First-principles data

With HSE06, we obtain for a silicon atom occupying a hafnium lattice site (SiHf) in m-HfO$_{2}$ (charge +1, spin 1/2, about C1 symmetry, nucleus: O with 3 Hf at 2.04 to 2.14 Å, 2.71 Å from the atom with the most spin) a net p spin on the atom (in its PAW sphere) of 0.026 electrons. Calculations on platinum at an interstitial site (Pt$_\text{i}$) in quartz (O$_{2}$Si) (P3$_{2}$21, #154) (charge -1, spin 1/2, about C1 symmetry, nucleus: O with 2 Si at 1.60 to 1.86 Å and 1 Pt at 2.35 Å, 2.35 Å from the atom with the most spin) with HSE06 (remark: this charge is never the stable one) yield a net p spin on the atom (in its PAW sphere) of 0.153 electrons. With HSE06, we obtain for La on Al's site in α-Al2O3 (R-3c) (charge +1, spin 1/2, about C1 symmetry, nucleus: O with 4 Al at 1.88 to 2.22 Å and 1 O at 2.08 Å, with the most spin) a net p spin on the atom (in its PAW sphere) of 0.433 electrons. Calculations on the magnesium-vacancy pair (MgSi–VN) in beta-N$_{4}$Si$_{3}$ (charge 0, spin 1/2, on the N site with 3 Si at a mean 1.73 Å, about Cs symmetry, nucleus: N with 3 Si at 1.69 to 1.76 Å, 1.69 Å from the atom with the most spin, mean of 2 alike) with HSE06 (remark: this charge is never the stable one) yield a net p spin on the atom (in its PAW sphere) of 0.018 electrons.